DFT results

We ran r2SCAN+rVV10 on C22H20CoN6O10 (P-1, no. 2) and found that its principal component of the electric field gradient at the cobalt site is -28.1 ×10²¹ V/m², its Co-site field-gradient asymmetry parameter is 0.07, its unsigned quadrupole coupling constant (QCC) of Co is 285 MHz and its maximum cobalt nuclear quadrupole resonance (NQR) frequency is 61.0 MHz.